At the HSE06 level, Ba2CrSbSO5 (I4mm, no. 107) shows an effective mass of electrons of 0.43 m0. At the HSE06 level, stannite Cu2CdSnTe4 (+1.5% [100] uniaxial strain) shows a calculated E_gap of 0.70 eV. According to r²SCAN, Ni3PdCd8 (Pm-3m, no. 221) (using the Ni3PdIn8 cell parameters) has a nearest-neighbor distance averaged over all atoms of 2.683 angstrom and a ⟨dNN⟩ (Cd site, 10-fold coordination) of 2.946 angstrom. At the rVV10 level, TeICl (P1) shows a calculated lowest direct bandgap of 0.840 eV. At the r²SCAN level, ZnPbBi2 (I-42d, no. 122) shows a minimum optical phonon frequency ω_min at the Γ point (imaginary modes negative) of 23.91 cm-1. According to AM05, Mg3Pd2CuGa3 (P-62m) has a formation energy of -0.45 eV per atom. At the HSE06 level, Pb3S2Se (C2/c, no. 15) (remark: doubtful) shows an orientationally averaged effective hole mass (harmonic average) of 0.142 m0. According to GGA-PBEsol, InAl4P2Sb3 (R3m) has a bulk modulus K of 58 GPa. According to PET-OMAD-S (machine-learned potential), Au2SiSe3 (Cmc21, no. 36) has a formation energy of -0.14 eV per atom. According to GGA-PBEsol, BaCaZn2Sn2 (P-3m1, no. 164) (remark: without LO-TO splitting) has a highest-frequency Γ mode without LO–TO splitting of 194 cm-1. According to GGA-PBEsol, InSn (P21/m, no. 11) has a density of states N(E) averaged over approximately EF ± 0.2 eV of 0.463 states/eV per atom, an average vF of 11.23 10⁵ m/s, a Drude plasma energy ħω_p averaged over directions of 10.03 eV and a mean ρ0 × λ over crystal directions of 7.034 10⁻¹⁶ Ω m². According to LDA, NiAg3 (P4/mmm, no. 123) has a density of states N(E) averaged over approximately EF ± 0.2 eV of 0.614 states/eV per atom, an average vF of 4.610 10⁵ m/s, a Drude plasma energy ħω_p averaged over directions of 5.862 eV, an intraband plasma frequency ωp (E ∥ ab) of 5.840 eV, a ħω_p,c of 5.907 eV and a mean ρ0 × λ over crystal directions of 9.416 10⁻¹⁶ Ω m². At the r²SCAN+D4 level, Na3TeO3F3 (R3) (remark: without LO-TO splitting) shows a highest-frequency Γ mode without LO–TO splitting of 793 cm-1. According to optB88-vdW, SrHfN2 (P4/nmm, no. 129) has a formation energy of -1.76 eV per atom. At the r²SCAN level, Zr3GeO8 (I-42m, no. 121) ([001], [110] shear strain component = +0.75%) (remark: without LO-TO splitting) shows a highest-frequency Γ mode without LO–TO splitting of 764 cm-1. According to GGA-PBEsol, Hg2SeTe (P3m1, no. 156) (+2.25% [1-100] uniaxial strain) has an energy relative to the unstrained structure of 1.720 meV atom⁻¹ and a uniaxial stress σ (positive in tension) of 0.834 GPa. At the HSE06 level, RhPdZnGa (F-43m, no. 216) shows a calculated E_gap of 0.00 eV. According to vdW-DF-cx, ZnIn2 (I4/mcm, no. 140) has a mean atomic volume of 22.1 A^3/atom. According to N12, hexagonal palladium monotelluride ((0001) biaxial strain, ε = +1%) has a density of states N(E) averaged over approximately EF ± 0.2 eV of 0.512 states/eV per atom, an average vF of 5.883 10⁵ m/s, an energy relative to the unstrained structure of 2.076 meV atom⁻¹ and an average in-plane normal stress (+ tensile, − compressive) of 1.728 GPa. At the MS2 level, MgIn2ZnF6 (Fm-3m) shows a mean atomic volume of 13.7 A^3/atom. At the GGA-PBEsol level, KRbLaYTe4 (P2/m, no. 10) ((001) biaxial strain, ε = +1.6%) shows a minimum optical phonon frequency ω_min at the Γ point (imaginary modes negative) of 45.07 cm-1. At the M06-2X level, wurtzite InSb (P63mc) (+1.8% shear strain between [1-100] and [0001]) shows a calculated E_gap of 2.77 eV. In the lab, unstrained InSb (sphalerite, F-43m) shows a band gap of 0.17 eV (300 K, direct). According to SevenNet-0 (machine-learned potential), AgHg2GaO4 (I-42m, no. 121) has an elastic tensor component C44 of 15.61 GPa and a Poisson's ratio from the Hill-averaged bulk and shear moduli of 0.451. According to GGA-PBEsol, MgCdZn2S4 (Cm, no. 8) ((001) biaxial strain, ε = +2.4%) has an εs of 8.9.